Calculated properties

With r²SCAN-D4/SMD//B3LYP-D4, we obtain for the rupture of the Si–N linkage upon HF2⁻ attack on SiF3–N(SiH3)2 (a molecular model of silicon nitride) in aqueous media (4 additional explicit H₂O, etchant at 1 mol L⁻¹, associative reaction path) (remark: this method missed its lab check) a ΔG of the reactant complex vs. separated reactants (25 °C) of 23.0 kJ/mol, a free energy of the Si–F bond-forming transition state TS1 relative to the isolated reactants at 25 °C of 25.4 kJ/mol, a free-energy difference at 25 °C (first intermediate, an adduct, minus separated reactants) of -28.9 kJ/mol, a ΔG(TS2, Si–F formation + H transfer) vs. separated reactants at 25 °C of -1.1 kJ/mol, a Gibbs free energy of the second intermediate (adduct) relative to the separated reactants at 25 °C of -26.6 kJ/mol and a ΔG‡ of TS3 (step with 2 H transfers) with respect to the separated reactants at 25 °C of -18.9 kJ/mol. With r²SCAN ΔSCF on r²SCAN+rVV10 geometries, we obtain for a surface W atom (bonded to H and 10 W, and to C of the adsorbate; level with the adsorbate-free surface's top heavy atom; one of 2 alike) beside the adsorbed product of the step GaMe3 → GaMe2* + Me* on clean W(110) (surface coverage 0.88 nm⁻²) (remark: its lab check passed, but had no case like this; the product may have lower forms) a W 4f7/2 core-level binding energy (CLBE, Fermi-level reference, aligned to one measured peak) of 31.24 eV, a W 4f7/2 CLS relative to the substrate component of -0.15 eV, a W 4f7/2 initial-state shift vs. the substrate line of 0.01 eV and a final-state (screening) contribution to the W 4f7/2 binding energy shift from the substrate line of -0.16 eV. Calculations on V_O + H near the interface of a-La2O3 on a-SiO2 (2.4 Å into the a-La2O3 from interface 1) with HSE06 (remark: one site in one model; not checked against measurements) yield a binding energy Eb referenced to an isolated H atom, positive for a bound state, with the defect charge unchanged at +1 of 3.36 eV and a binding energy Eb referenced to an isolated H atom, positive for a bound state, with the defect charge unchanged at 0 of 3.16 eV. Calculations on an O atom (bonded to 3 In and 1 Zn at 1.93 to 2.23 Å) in amorphous In-Zn-O with In:Zn = 2:1 (melt-quench model no. 6, without defects) with HSE06 on r²SCAN geometries (remark: such values missed their lab check; a learned potential made the glass) yield an electric quadrupole coupling constant C_Q of the O-17 nucleus of 1.91 MHz. With ωB97M-V/SMD//B3LYP-D4, we obtain for the aqueous cleavage of the Si-P bond of Si(OH)3-PH2 (a cluster model of phosphorus-doped silicon) by OH⁻ (3 further explicit waters, etchant at 1 mol/L, associative path) (remark: this method missed its lab check) an electronic energy of the post-reactive complex measured from the reactants at infinite separation of -155.1 kJ/mol. Calculations on a two-Si-backed N dangling-bond trap near the Si2N2O-on-Si(001) interface (3.2 Å into the amorphous Si2N2O from interface 2, total charge 0, reaction: N• + H2 → N-H + H) with r²SCAN + harmonic transition-state theory (remark: one path at one site in one model; only one step of a longer route, starting from an intermediate; only H's modes are counted; no tunnelling; not checked against measurements) yield a reverse H/D kinetic isotope effect at 125 °C of 2.0 and a reverse H/D kinetic isotope effect at 400 °C of 1.8. With optB88-vdW//rev-vdW-DF2, we obtain for the reaction AlCpI* → Al(Cp)* + I* on Al-terminated D023-ZrAl3(110) (remark: this method puts whole depositions too far uphill) a reaction energy relative to isolated adsorbed species, without coadsorbate interactions of -0.11 eV. With HSE06, we obtain for a substitutional Sc impurity at the Mg site neighboring a substitutional Ga impurity at the Mg site in magnesium oxide (lowest-energy configuration for each charge state) (remark: the supercell may bias an open shell's anisotropy; not checked against measurements) a ΔE^f (q = -1, EF = Ev, hydrostatic, ΔV/V0 = -1.5%) of 304 meV, a ΔE^f (q = -1, EF = Ev, hydrostatic, ΔV/V0 = +1.5%) of -297 meV, a ΔEf at -2% biaxial strain in the (001) plane, lowest-energy defect orientation, q = -1, EF = E_VBM of 473 meV, a strain-induced shift in formation energy for the lowest-energy defect orientation, uniaxial stress along [110], -1% strain, q = -1, EF = E_VBM of 43 meV and a strain-induced shift in formation energy for the lowest-energy defect orientation, uniaxial stress along [110], +1% strain, q = -1, EF = E_VBM of -202 meV. Calculations on an In atom (bonded to 5 O at 2.07 to 2.26 Å) in amorphous In2O3 (defect-free, quenched sample 5) with HSE06 on r²SCAN geometries (remark: such values missed their lab check, which had only other elements; a learned potential made the glass) yield a ¹¹⁵In NQCC (C_Q) of 286 MHz. With binary-encounter-Bethe (BEB) theory on G0W0 levels//ωB97X-D3(BJ), we obtain for gaseous Sb4 (name: tetraantimony) (remark: not checked against measurements) an electron-impact total ionization cross section (TICS) at 10 eV of 2.65 Å², an electron-impact total ionization cross section (TICS) at 12 eV of 6.33 Å², an electron-impact total ionization cross section (TICS) at 15 eV of 10.6 Å², an electron-impact total ionization cross section (TICS) at 20 eV of 16.1 Å², an electron-impact total ionization cross section (TICS) at 30 eV of 21.2 Å² and an electron-impact total ionization cross section (TICS) at 50 eV of 22.4 Å². Calculations on ordered Be-for-Ge substitution (1 per 16 Ge sites) in germanium in No. 227 (Ge15Be (R3m), uncharged cell, stretched in the [111] direction with all other strains free to relax) with r2SCAN yield a d(Ge–Be) of the most stretched bond at tensile strain ε = 25% of 4.891 Å. Calculations on the band of the umbrella of CH3 bonded to N (mixed with the antisymmetric deformation of CH3 bonded to N; one mode per cell) at the reacting site after the step SiMe3(NMe2) → SiMe3* + NMe2* on pristine β-Si3N4(0001) (cell covering 1.5 square nanometres) with PBEsol (remark: not checked against measurements; the product may have lower forms) yield an IR intensity per cell from the dynamic dipole normal to the surface of 1.1 km/mol.